DFT results

wurtzite AlN with Ga on 16.7% of the cation sites and Gd on 16.7% of the cation sites (stress-free, one quasi-random Al32Ga8Gd8N48 cell, lowest unconstrained path found for polarization reversal in 48 formula units) was studied in DFT (PBEsol) (remark: not checked against measurements), where its energy barrier for polarization reversal equals 66.1 meV per formula unit.
Within DFT-LDA, wurtzite ZnO doped with 25% Ca on the cation sites ((0001) epitaxial film, +2% biaxial strain, alloy modeled by one Zn$_{36}$Ca$_{12}$O$_{48}$ SQS, polarization reversal of 48 formula units along the lowest path found without constraints) (remark: not checked against measurements) is found to have an energy barrier for polarization reversal of 36.0 meV per formula unit.
Within r2SCAN+rVV10, wurtzite GaN with 25% Mg and 8.33% W on the cation sublattice (fully relaxed, one Ga$_{32}$Mg$_{12}$W$_{4}$N$_{48}$ SQS, lowest unconstrained polarization switching pathway found for 48 f.u.) (remark: not checked against measurements) is found to have an energy barrier for polarization reversal of 109.2 meV per formula unit.
Al,Gd-codoped polar orthorhombic (Pca2_1) HfO$_{2}$ with Al on 6.25% and Gd on 6.25% of the cation sites and compensating vacancies on 3.12% of the O sites (mechanically free, single SQS configuration Hf$_{28}$Al$_{2}$Gd$_{2}$O$_{62}$, uniform polarization flip, spacer layers turn polar and polar layers turn into spacers) was studied in DFT (r2SCAN) (remark: not checked against measurements; the polar phase is strongly distorted), where its energy barrier for polarization reversal equals 34.8 meV per formula unit, its relative energy of the reversed state (initial state = 0, dopants not redistributed) equals 26.7 meV per formula unit and its ½ΔP on switching, c-axis component equals 31.9 μC/cm².
Within DFT (PBEsol), wurtzite Al$_{0.67}$Sc$_{0.33}$N with 2.08% Ca and 2.08% Ti on the cation sublattice (zero stress, single Al$_{30}$Sc$_{16}$TiCaN$_{48}$ SQS, homogeneous polarization switching via the nonpolar h-BN-like phase) (remark: not checked against measurements) is found to have an energy barrier for polarization reversal of 50.0 meV per formula unit, a relative energy of the reversed state (initial state = 0, dopants not redistributed) of 9.3 meV per formula unit and a ½ΔP on switching, c-axis component of 105.6 μC/cm².
polar orthorhombic (Pca21) HfO2 with La on 6.25% of the cation sites and compensating vacancies on 1.56% of the O sites ((001) film at +1% biaxial strain, one quasi-random Hf30La2O63 cell, uniform polarization reversal through the tetragonal structure) was studied in r2SCAN+rVV10 (remark: not checked against measurements; the tetragonal structure is no minimum here, so the path may pass by others), where its energy barrier for polarization reversal equals 82.7 meV per formula unit, its relative energy of the reversed state (initial state = 0, dopants not redistributed) equals 44.1 meV per formula unit and its ½ΔP on switching, c-axis component equals 44.4 μC/cm².
Pca2₁ Hf$_{0.5}$Zr$_{0.5}$O$_{2}$ with 12.5% Ce on the cation sites (-2% biaxially strained (111) film, disorder represented by a single Hf$_{14}$Zr$_{14}$Ce$_{4}$O$_{64}$ SQS, concerted polarization flip via Pbcm as the oxygens pass between cations from one side of their plane to the other) was studied in DFT-LDA (remark: not checked against measurements), where its energy barrier for polarization reversal equals 136.2 meV per formula unit, its relative energy of the reversed state (initial state = 0, dopants not redistributed) equals 9.1 meV per formula unit and its ½ΔP on switching, c-axis component equals 70.7 μC/cm².
lutetium-doped HfO$_{2}$ in the polar Pca2_1 phase, Lu on 6.25% of cation sites with compensating V_O on 1.56% of O sites ((001) epitaxial film, -2% biaxial strain, alloy modeled by one Hf$_{30}$Lu$_{2}$O$_{63}$ SQS, polarization reversal of 32 formula units along the lowest path found without constraints) was studied in r2SCAN+rVV10 (remark: not checked against measurements; the path passes a structure below both polar states), where its energy barrier for polarization reversal equals 29.9 meV per formula unit.
Within DFT-LDA, Pca2₁ ZrO$_{2}$ with 12.5% Ce on the cation sites ((111) film with ε$_{xx}$ = ε$_{yy}$ = +2% in the film plane, one Zr$_{28}$Ce$_{4}$O$_{64}$ SQS supercell, all polar units switched together via the tetragonal phase) (remark: not checked against measurements; probably an upper bound) is found to have an energy barrier for polarization reversal of 10.7 meV per formula unit.
lanthanum-doped ZrO$_{2}$ in the polar Pca2_1 phase, La on 6.25% of cation sites with compensating V_O on 1.56% of O sites ((001) epitaxial film, -2% biaxial strain, alloy modeled by one Zr$_{30}$La$_{2}$O$_{63}$ SQS, polarization reversal of 32 formula units along the lowest path found without constraints) was studied in r2SCAN+rVV10 (remark: not checked against measurements), where its energy barrier for polarization reversal equals 25.6 meV per formula unit.
Within DFT (r2SCAN), wurtzite GaN doped with 33.3% Lu on the cation sites ((0001) layer under equibiaxial strain of +1%, one Ga$_{32}$Lu$_{16}$N$_{48}$ special quasi-random cell, domain-wall-free polarity inversion through the h-BN-like layered structure) (remark: not checked against measurements) is found to have an energy barrier for polarization reversal of 296.8 meV per formula unit, a relative energy of the reversed state (initial state = 0, dopants not redistributed) of 1.4 meV per formula unit and a ½ΔP on switching, c-axis component of 106.2 μC/cm².
Within DFT (r2SCAN), polar orthorhombic (Pca21) ZrO2 with La on 6.25% of the cation sites and H on 3.12% of the anion sites (stress-free, one quasi-random Zr30La2O62H2 cell, uniform polarization reversal with the polar and spacer layers swapping roles) (remark: not checked against measurements) is found to have an energy barrier for polarization reversal of 55.8 meV per formula unit, a relative energy of the reversed state (initial state = 0, dopants not redistributed) of 32.3 meV per formula unit and a ½ΔP on switching, c-axis component of 47.2 μC/cm².
Within DFT (PBEsol), polar orthorhombic (Pca21) ZrO2 with La on 6.25% of the cation sites and F on 3.12% of the anion sites (stress-free, one quasi-random Zr30La2O62F2 cell, uniform polarization reversal with oxygen crossing the cation planes, through Pbcm) (remark: not checked against measurements) is found to have an energy barrier for polarization reversal of 136.4 meV per formula unit, a relative energy of the reversed state (initial state = 0, dopants not redistributed) of 4.8 meV per formula unit and a ½ΔP on switching, c-axis component of 66.5 μC/cm².
Within r2SCAN+rVV10, Pca2₁ Hf$_{0.5}$Zr$_{0.5}$O$_{2}$:N (3.12% anion-site substitution, 1.56% of O sites vacant for charge compensation) ((001) epitaxial film, -2% biaxial strain, alloy modeled by one Hf$_{16}$Zr$_{16}$O$_{61}$N$_{2}$ SQS, polarization reversal of 32 formula units along the lowest path found without constraints) (remark: not checked against measurements; the path passes a structure below both polar states) is found to have an energy barrier for polarization reversal of 40.3 meV per formula unit.
Within DFT (PBEsol), Pca2₁ ZrO$_{2}$ with La on 12.5% and W on 6.25% of the cation sites (zero stress, single Zr$_{26}$La$_{4}$W$_{2}$O$_{64}$ SQS, homogeneous polarization switching via the tetragonal phase) (remark: not checked against measurements; probably an upper bound; the tetragonal structure is distorted) is found to have an energy barrier for polarization reversal of 8.4 meV per formula unit.
polar orthorhombic (Pca21) HfO2 with Ba on 6.25% of the cation sites and Nb on 12.5% of the cation sites (stress-free, one quasi-random Hf26Nb4Ba2O64 cell, uniform polarization reversal with the polar and spacer layers swapping roles) was studied in HSE06 on r2SCAN+rVV10 geometries (remark: not checked against measurements; may be too low, as this method's own top may lie elsewhere), where its energy barrier for polarization reversal equals 5.9 meV per formula unit.
Pca2₁ HfO$_{2}$ with Sr on 3.12% and Ta on 6.25% of the cation sites (fully relaxed, one Hf$_{29}$Ta$_{2}$SrO$_{64}$ SQS, lowest unconstrained polarization switching pathway found for 32 f.u.) was studied in DFT (PBEsol) (remark: not checked against measurements), where its energy barrier for polarization reversal equals 57.3 meV per formula unit.
zinc-doped ZrO$_{2}$ in the polar Pca2_1 phase, Zn on 3.12% of cation sites with compensating V_O on 1.56% of O sites ((111) film, +2% biaxial strain, Zr$_{31}$ZnO$_{63}$ SQS cell, homogeneous polarization switching with polar and spacer layers interchanged) was studied in DFT (PBEsol) (remark: not checked against measurements), where its energy barrier for polarization reversal equals 25.0 meV per formula unit, its relative energy of the reversed state (initial state = 0, dopants not redistributed) equals 11.8 meV per formula unit and its ½ΔP on switching, c-axis component equals 43.9 μC/cm².
wurtzite AlN with 8.33% Zn and 8.33% Ti on the cation sublattice ((0001) layer under equibiaxial strain of -3%, one Al$_{40}$Zn$_{4}$Ti$_{4}$N$_{48}$ special quasi-random cell, domain-wall-free polarity inversion through the h-BN-like layered structure) was studied in r2SCAN+rVV10 (remark: not checked against measurements), where its energy barrier for polarization reversal equals 598.3 meV per formula unit, its relative energy of the reversed state (initial state = 0, dopants not redistributed) equals 4.5 meV per formula unit and its ½ΔP on switching, c-axis component equals 146.0 μC/cm².
Within DFT-LDA, polar orthorhombic (Pca21) HfO2 with Sc on 12.5% of the cation sites and W on 6.25% of the cation sites (stress-free, one quasi-random Hf26Sc4W2O64 cell, uniform polarization reversal with the polar and spacer layers swapping roles) (remark: not checked against measurements; another path to the same state is lower) is found to have an energy barrier for polarization reversal of 100.8 meV per formula unit.
indium-doped ZrO$_{2}$ in the polar Pca2_1 phase, In on 6.25% of cation sites with compensating V_O on 1.56% of O sites (0% biaxially strained (111) film, disorder represented by a single Zr$_{30}$In$_{2}$O$_{63}$ SQS, concerted polarization flip via Pbcm as the oxygens pass between cations from one side of their plane to the other) was studied in HSE06 on r2SCAN+rVV10 geometries (remark: not checked against measurements), where its energy barrier for polarization reversal equals 176.6 meV per formula unit.
Within DFT-LDA, wurtzite AlN with 16.7% Mg and 16.7% Si on the cation sublattice ((0001) layer under equibiaxial strain of -1%, one Al$_{32}$Mg$_{8}$Si$_{8}$N$_{48}$ special quasi-random cell, domain-wall-free polarity inversion through the h-BN-like layered structure) (remark: not checked against measurements) is found to have an energy barrier for polarization reversal of 475.9 meV per formula unit, a relative energy of the reversed state (initial state = 0, dopants not redistributed) of 0.6 meV per formula unit and a ½ΔP on switching, c-axis component of 140.6 μC/cm².
O-doped wurtzite AlN with O on 6.25% of anion sites and charge-compensating vacancies on 2.08% of cation sites ((0001) film at 0% biaxial strain, Al47N45O3 cell, uniform polarization reversal through the layered hexagonal structure) was studied in r2SCAN+rVV10 (remark: not checked against measurements), where its energy barrier for polarization reversal equals 404.2 meV per formula unit and its relative energy of the reversed state (initial state = 0, dopants not redistributed) equals 0.0 meV per formula unit.
Within HSE06 on r2SCAN+rVV10 geometries, polar orthorhombic (Pca21) ZrO2 with Y on 12.5% of the cation sites and W on 6.25% of the cation sites (stress-free, one quasi-random Zr26Y4W2O64 cell, uniform polarization reversal with the polar and spacer layers swapping roles) (remark: not checked against measurements) is found to have an energy barrier for polarization reversal of 15.3 meV per formula unit.
Within r2SCAN+rVV10, scandium-doped HfO$_{2}$ in the polar Pca2_1 phase, Sc on 6.25% of cation sites with compensating V_O on 1.56% of O sites ((111) film with ε$_{xx}$ = ε$_{yy}$ = -2% in the film plane, one Hf$_{30}$Sc$_{2}$O$_{63}$ SQS supercell, all polar units switched together via the tetragonal phase) (remark: not checked against measurements; the tetragonal structure is no minimum here, so the path may pass by others) is found to have an energy barrier for polarization reversal of 55.5 meV per formula unit, a relative energy of the reversed state (initial state = 0, dopants not redistributed) of 3.0 meV per formula unit, a ½ΔP on switching, c-axis component of 53.6 μC/cm² and an out-of-plane spontaneous polarisation of 31.9 μC/cm².
polar orthorhombic (Pca21) ZrO$_{2}$ with N on 3.12% of the anion sites and F on 3.12% of the anion sites (stress-free Zr$_{32}$O$_{60}$N$_{2}$F$_{2}$ supercell, uniform polarization switching through the Pbcm phase, oxygen passing through the cation planes) was studied in DFT-LDA (remark: not checked against measurements), where its energy barrier for polarization reversal equals 137.2 meV per formula unit, its relative energy of the reversed state (initial state = 0, dopants not redistributed) equals 8.1 meV per formula unit and its ½ΔP on switching, c-axis component equals 64.9 μC/cm².
Pca2₁ HfO$_{2}$ with 6.25% Sn on the cation sites ((001) epitaxial film, 0% biaxial strain, alloy modeled by one Hf$_{30}$Sn$_{2}$O$_{64}$ SQS, polarization reversal of 32 formula units along the lowest path found without constraints) was studied in HSE06 on r2SCAN+rVV10 geometries (remark: not checked against measurements), where its energy barrier for polarization reversal equals 42.9 meV per formula unit.
polar orthorhombic (Pca21) ZrO2 with Ga on 6.25% of the cation sites and compensating vacancies on 1.56% of the O sites ((001) film at -2% biaxial strain, one quasi-random Zr30Ga2O63 cell, uniform polarization reversal with oxygen crossing the cation planes, through Pbcm) was studied in DFT-LDA (remark: not checked against measurements), where its energy barrier for polarization reversal equals 108.8 meV per formula unit, its relative energy of the reversed state (initial state = 0, dopants not redistributed) equals 12.5 meV per formula unit and its ½ΔP on switching, c-axis component equals 72.1 μC/cm².
wurtzite AlN with 4.17% In and 4.17% Lu on the cation sublattice (zero stress, single Al$_{44}$In$_{2}$Lu$_{2}$N$_{48}$ SQS, homogeneous polarization switching via the nonpolar h-BN-like phase) was studied in r2SCAN+rVV10 (remark: not checked against measurements), where its energy barrier for polarization reversal equals 234.5 meV per formula unit, its relative energy of the reversed state (initial state = 0, dopants not redistributed) equals 2.1 meV per formula unit and its ½ΔP on switching, c-axis component equals 130.5 μC/cm².
wurtzite ZnO doped with 8.33% Be on the cation sites ((0001) epitaxial film, -3% biaxial strain, alloy modeled by one Zn$_{44}$Be$_{4}$O$_{48}$ SQS, polarization reversal of 48 formula units along the lowest path found without constraints) was studied in DFT (r2SCAN) (remark: not checked against measurements), where its energy barrier for polarization reversal equals 69.0 meV per formula unit.
polar orthorhombic (Pca21) ZrO2 with Er on 6.25% of the cation sites and compensating vacancies on 1.56% of the O sites ((001) film at +2% biaxial strain, one quasi-random Zr30Er2O63 cell, lowest unconstrained path found for polarization reversal in 32 formula units) was studied in HSE06 on r2SCAN+rVV10 geometries (remark: not checked against measurements; the path passes a structure below both polar states; its saddle is one of uniform reversal), where its energy barrier for polarization reversal equals 3.5 meV per formula unit.
wurtzite ZnS doped with 41.7% Cd on the cation sites (zero stress, single Zn$_{28}$Cd$_{20}$S$_{48}$ SQS, homogeneous polarization switching via the nonpolar h-BN-like phase) was studied in DFT (r2SCAN) (remark: not checked against measurements), where its energy barrier for polarization reversal equals 278.0 meV per formula unit, its relative energy of the reversed state (initial state = 0, dopants not redistributed) equals -0.3 meV per formula unit and its ½ΔP on switching, c-axis component equals 58.7 μC/cm².